First-principles data

formula & symmetry & system & theory & mean electron mass [m_e] \\
\hline
RaBiO2I & Cmcm & - & DFT (PBEsol) & 0.52 \\
Mo4S5Se2Te & Pm & sheet, 1 layer & HISS & 0.43 \\